{"compound": "surface reaction RuOF4(ads) + Si(CH3)3(ads) → RuOF3(ads) + SiF(CH3)3(ads) on Ru(0001)", "method": "harmonic transition-state theory on rev-vdW-DF2", "remark": "this method missed its lab check on barriers; no saddle, as the path falls straight to the products; further bonds break past the saddle", "log10(kf/s⁻¹) at 200 °C, per site at unit coverages": 10.6, "log10(kf/s⁻¹) at 300 °C, per site at unit coverages": 11.0, "log10(kf/s⁻¹) at 400 °C, per site at unit coverages": 11.3, "lg(k_rev/s⁻¹) at 300 °C, site-normalised, unit coverages": 3.3}